Simulation summary

tetragonal GaBSb₂ (P4̄m2) by optB88-vdW => bulk modulus B0 59 GPa
monoclinic PbZrO₃ (P2₁/m) by HSE => calculated minimum direct band gap 4.121 eV
rhombohedral MnCr₂SnSe₆ (R3) by PBEsol+DMFT => calculated E_gap 0.23 eV
monoclinic V₂Te₉ (C2/c) by HSE03 => calculated E_gap 0.54 eV
La6InSe8 (Fm-3m) by r²SCAN => heat of formation -2.04 eV per atom
trigonal TlGaSSe (P3m1), +2.25% uniaxial strain along [1-100], other dimensions held by GLLB-SC => calculated E_gap 0.67 eV
rhombohedral Mg₄PdPt₂ (R3̄m) by GGA-PBEsol => density of states within about 0.2 eV of the Fermi energy 0.319 states/eV per atom, Hill-averaged shear modulus GH 38.25 GPa, polycrystalline Young's modulus (Hill) 101.2 GPa, second-order elastic constant C11 154.0 GPa, second-order elastic constant C12 78.68 GPa, second-order elastic constant C13 63.62 GPa
orthorhombic Bi₂Sb₂Se₃Te₃ (Imm2) by r²SCAN => length of lattice vector a 4.190 Å, b 6.259 Å, lattice parameter c 23.09 Å, theoretical density 7.027 g/cm^3, mean distance to the closest neighbouring atom 2.946 Å